the reaction Ru(MeCp)* → Ru(cyclo[C(CH2)CHCHCHCH])* + H* on Ru(0001) was studied in optB88-vdW//rev-vdW-DF2 (remark: this method puts whole depositions too far uphill), where its reaction energy E_rxn, non-interacting separate adsorbates equals 0.14 eV.
the dissociation of adsorbed Ti(NH3)Cl4 into adsorbed Ti(NH2)Cl4 and H on the N/Ti-terminated TiN(100) surface was studied in RPBE//rev-vdW-DF2 (remark: this method puts whole depositions too far uphill), where its reaction energy E_rxn, non-interacting separate adsorbates equals 0.87 eV.
Within rev-vdW-DF2, the reaction CH3C(O)NCH* → CH3C(O)NC* + H* on Co(0001) (remark: not checked against measurements) is found to have a reaction energy E_rxn, non-interacting separate adsorbates of -0.28 eV.
Within r²SCAN+rVV10, the reaction MoO2Cl2 → MoO2Cl* + Cl* at a full inhibitor layer of 1,3-dimethylimidazol-2-ylidene (bound by IMe → C5H7N2* + ½ H2; 2.6 per nm²) on clean (110) surface of molybdenum (1.54 nm² supercell) (remark: not checked against measurements; the inhibitors move aside, over an unknown barrier) is found to have an energy change of reaction from isolated reactants to adsorbed products of -3.55 eV.
The reaction C11H19O2* + H* → Hthd at a full inhibitor layer of 2,2,6,6-tetramethyl-3,5-heptanedione (enol) (bound by Hthd + NH2* → C11H19O2* + NH3; 1.7 per nm²) on amorphous Si3N4 with 4.3×10¹⁴ cm⁻² NH2 and 4.3×10¹⁴ cm⁻² NH (1.16 nm² supercell) was studied in rev-vdW-DF2//r²SCAN+rVV10 (remark: r2SCAN+rVV10 missed its lab check on layers' densities and losses; its edge-sharing tetrahedra may be unusually reactive; one patch of a glass that a learned potential made; the slab has a lower form), where its energy of reaction to the separated products equals 3.60 eV.
Within rev-vdW-DF2, the reaction IrCp(CO)2* + O* → Ir(CO)2* + cyclo[CH(O)CHCHCHCH]* on Ir(111) (remark: this method puts whole depositions too far uphill) is found to have a reaction energy E_rxn, non-interacting separate adsorbates of 0.22 eV.
Within r²SCAN+rVV10, the ligand transfer F* + SiHCl(CH3)2 → Cl* + SiHF(CH3)2, which hands Cl to a top Hf atom (originally bonded to 5 F and 3 O) on fluorinated monoclinic HfO2(-111), with 18.3 F per nm² (1.31 nm² cell) (remark: not checked against measurements; the ligand ends on another atom; the starting site has a lower form; the surface is metastable, as it has a lower form) is found to have a net reaction energy including product desorption, relative to the separated reactants of 0.06 eV.
Within RPBE//rev-vdW-DF2, the reaction CCCH2O* + O* → CCCHO* + OH* on the Cu(111) surface (remark: not checked against measurements) is found to have a reaction energy E_rxn, non-interacting separate adsorbates of -0.46 eV.
The reaction Mo(NtBu)2(NMe2)2 → C12H29MoN4* + H* (by C-H scission; Mo(NtBu)2(NMe2)2 = bis(tert-butylimido)bis(dimethylamido)molybdenum) on clean (110) surface of tungsten (1.48 nm² supercell) was studied in RPBE//r²SCAN+rVV10 (remark: not checked against measurements), where its annealed-surface reaction energy, separated reactants to adsorbed products equals -1.37 eV.
Within rev-vdW-DF2, the reaction Rh(EtCp)(CO)2* + H* → Rh(CO)2* + EtCpH* on Rh(111) (EtCpH: 1-ethylcyclopentadiene) (remark: this method puts whole depositions too far uphill) is found to have a reaction energy E_rxn, non-interacting separate adsorbates of -0.13 eV.
Within rev-vdW-DF2, SiH2N(CH3)2* → SiHN(CH3)2* + H* on the Si/Ti-terminated C54-TiSi2(131) surface (lattice parameters a < b < c) (remark: not checked against measurements) is found to have a reaction energy E_rxn, non-interacting separate adsorbates of -0.04 eV.
the reaction Al(CH3)3Cl* → Al(CH3)3* + Cl* on Al-terminated θ-CuAl2(001) was studied in r²SCAN+rVV10//rev-vdW-DF2 (remark: this method puts whole depositions too far uphill), where its reaction energy E_rxn, non-interacting separate adsorbates equals -0.18 eV.
Within RPBE//rev-vdW-DF2, the dissociation of adsorbed CH3CCHCCH2 into adsorbed CH3CCHCCH and H on the Al/Co-terminated CoAl(110) surface (remark: not checked against measurements) is found to have a reaction energy E_rxn, non-interacting separate adsorbates of -0.60 eV.
Within rev-vdW-DF2//r²SCAN+rVV10, the reaction O-H* + MoCl5 → O-MoCl4* + HCl at a full inhibitor layer of butylphosphonic acid (bound by BuPO3H2 + OH* → PC4H10O3* + H2O; 1.4 per nm²) on a-WO3 with 4.1 OH/nm² (W native oxide model) (1.46 nm² supercell) (remark: not checked against measurements; one patch of a glass that a learned potential made; the separated products may be too high) is found to have an energy of the separated products relative to the separated reactants of 0.70 eV.
Within RPBE//rev-vdW-DF2, the reaction CH4* → CH3* + H* on Al-terminated Al3Ti(110) (remark: not checked against measurements) is found to have a reaction energy E_rxn, non-interacting separate adsorbates of 0.73 eV.
the reaction cyclo[CH(SiCl3)CHCHCHCH]* → cyclo[CH(SiCl2)CHCHCHCH]* + Cl* on Si-terminated IrSi(011) (axes b < a < c) was studied in optB88-vdW//rev-vdW-DF2 (remark: not checked against measurements), where its reaction energy E_rxn, non-interacting separate adsorbates equals -1.60 eV.
Within RPBE//rev-vdW-DF2, the reaction COH* → CO* + H* on Si-terminated Mo5Si3(110) (remark: not checked against measurements) is found to have a reaction energy E_rxn, non-interacting separate adsorbates of -0.84 eV.
the dissociation of adsorbed C2H5 into adsorbed CH3CH and H on Pt(111) was studied in r²SCAN+rVV10//rev-vdW-DF2 (remark: not checked against measurements), where its reaction energy E_rxn, non-interacting separate adsorbates equals -0.13 eV.
Within rev-vdW-DF2//r²SCAN+rVV10, the etch step PF3(g) → F (on 1 Zr) + PF2 (on 1 O and 2 Zr) (PF3 breaking its P-F bond) on clean monoclinic ZrO2(-111) surface (1.33 nm² surface cell) (remark: not checked against measurements) is found to have a ΔE (separated reactants → product) of -1.26 eV.
Within r²SCAN+rVV10//rev-vdW-DF2, the dissociation of adsorbed CHCCH into adsorbed CHCC and H on the Co/Si-terminated CoSi2(110) surface (remark: not checked against measurements) is found to have a reaction energy E_rxn, non-interacting separate adsorbates of -0.10 eV.
The etch step (*Si)SiI3 + I(g) → *Si• + SiI4(g) (I• breaking the last Si-Si back bond; once the site has reacted with 2 HI) on Si(100)(2×1)-H, one H atop each dimer atom (1.18 nm² surface cell) was studied in r²SCAN+rVV10 (remark: not checked against measurements; its electronic state is in doubt; other bonds change too; without the halogen atom's spin-orbit coupling), where its energy of the adsorbed products relative to the separated reactants, before desorption equals -1.48 eV.
The etch step F2(g) → F (on a further Si) + F (on its neighbour Si), with the surface's Si-Si and Ge-Si parted (the first reaction of F2 near the Ge-Si back bond of (*Si)2(*SiH)GeH) on H-terminated Si0.5Ge0.5(100)-(2×1) surface with one H per dimer atom (initial bond lengths at one Si site: Si–Si 2.36, 2.36, 2.39 Å, Si–Ge 2.41 Å, cell area 1.22 nm²) was studied in RPBE//r²SCAN+rVV10 (remark: not checked against measurements; one random arrangement of the alloy), where its ΔE_rxn (separated reactants → product) equals -4.55 eV.
the reaction Ni(CH3CH(CH2)NCHCHNCH(CH3)CH3)* → Ni* + CH3CH(CH2)NCHCHNCH(CH3)CH3* on Ni-terminated δ-Ni2Si(100) (axes b < a < c) was studied in r²SCAN+rVV10//rev-vdW-DF2 (remark: this method puts whole depositions too far uphill), where its reaction energy E_rxn, non-interacting separate adsorbates equals 0.39 eV.
The etch step XeF2(g) → F (on 3 Ag) + XeF (on 2 Ag) (XeF2 breaking its Xe-F bond) on bare Ag(111) (1.15 nm² cell) was studied in r²SCAN+rVV10 (remark: not checked against measurements), where its ΔE_rxn (separated reactants → product) equals -1.93 eV.